DFT results

crystal; symmetry; case; theory; remark; result
monoclinic Y2Sc4InN7; Cm; uniaxial strain ∥ [100]: -2.25%; DFT (LDA); -; "direction-averaged hole mass mh (harmonic mean) 0.513 m0; strain energy 6.491 meV atom⁻¹; applied uniaxial stress (σ > 0 for tension) -7.794 GPa"
monoclinic Y2HfSiO7; Cm; -; DFT (PBEsol); doubtful; direction-averaged hole mass mh (harmonic mean) 1.633 m0